DFT results

LuO₈ScTa₂ [Cm, No. 8] was studied in SevenNet-0 (machine-learned potential), where its E_form equals -3.26 eV atom⁻¹. MoSi₆W₂ [Immm, No. 71] was studied in WC (remark: doubtful: it includes the strain energy of another functional's geometry), where its E_form equals -0.46 eV atom⁻¹. Within DFT-PBEsol, C₅NZr₆ [P3̄1m, No. 162] is found to have an E_form of -0.94 eV atom⁻¹. HfWN2 [P-6] was studied in DFT-PBEsol, where its E_form equals -1.28 eV atom⁻¹. Within vdW-DF-cx, Al₇AsP₃Sb₃ [P1, No. 1] (remark: doubtful: it includes the strain energy of another functional's geometry) is found to have an E_form of -0.37 eV atom⁻¹. Within DFT-PBE, HfN₂OSi [Cc, No. 9] (remark: doubtful: it includes the strain energy of another functional's geometry) is found to have an E_form of -1.89 eV atom⁻¹. Within optB88-vdW, Au₄In₄Sb₃Sn [Amm2, No. 38] (remark: doubtful: it includes the strain energy of another functional's geometry) is found to have an E_form of -0.02 eV atom⁻¹. Al₄Ga₄N₅P₃ [Pm, No. 6] was studied in SevenNet-0 (machine-learned potential), where its E_form equals -0.49 eV atom⁻¹.